formula & space group & theory & result \\
\hline
Ga$_2$GeTe & I$\bar{4}$2d, no. 122 & a calculation of effective masses (r2SCAN on HSE06's structure, without spin-orbit coupling) & energy separation between the highest and second-highest valence bands at the VBM k-point 0.00 eV \\
In$_2$Te$_5$ & C2/c, no. 15 & a calculation of effective masses (r2SCAN on HSE06+D3's structure, without spin-orbit coupling) & energy separation between the highest and second-highest valence bands at the VBM k-point 0.21 eV \\
GaAl$_2$N$_3$ & Cm, no. 8 & a calculation of effective masses (r2SCAN on HSE06's structure, without spin-orbit coupling) & energy separation between the highest and second-highest valence bands at the VBM k-point 0.04 eV \\
Na4SiO4 & P-1 & a calculation of effective masses (r2SCAN on HSE06's structure, without spin-orbit coupling) & energy separation between the highest and second-highest valence bands at the VBM k-point 0.10 eV \\
wurtzite GaAs & - & a calculation of effective masses (r2SCAN on HSE06's structure, without spin-orbit coupling) & energy separation between the highest and second-highest valence bands at the VBM k-point 0.00 eV \\
zinc blende MgS & - & a calculation of effective masses (r2SCAN on HSE06's structure, without spin-orbit coupling) & energy separation between the highest and second-highest valence bands at the VBM k-point 0.00 eV \\
GaAlSb$_2$ & R3m, no. 160 & a calculation of effective masses (r2SCAN on HSE06's structure, without spin-orbit coupling) & energy separation between the highest and second-highest valence bands at the VBM k-point 0.00 eV \\
wurtzite LiCl & - & a calculation of effective masses (r2SCAN on HSE06's structure, without spin-orbit coupling) & energy separation between the highest and second-highest valence bands at the VBM k-point 0.08 eV \\
CdZn3O4 & P3m1 & a calculation of effective masses (r2SCAN on HSE06's structure, without spin-orbit coupling) & energy separation between the highest and second-highest valence bands at the VBM k-point 0.00 eV \\
Zn$_3$BeS$_4$ & R3m, no. 160 & a calculation of effective masses (r2SCAN on HSE06's structure, without spin-orbit coupling) & energy separation between the highest and second-highest valence bands at the VBM k-point 0.00 eV \\
3C-SiC & F-43m & a calculation of effective masses (r2SCAN on HSE06's structure, without spin-orbit coupling) & energy separation between the highest and second-highest valence bands at the VBM k-point 0.00 eV \\
BaCaTi$_2$O$_6$ & Amm2, no. 38 & r²SCAN & energy separation between the highest and second-highest valence bands at the VBM k-point 0.80 eV; smallest separation ΔE$_{min}$ to the next band for near-edge hole states 0.61 eV; depth of the highest opposite-spin valence state below the valence band maximum 0.00 eV \\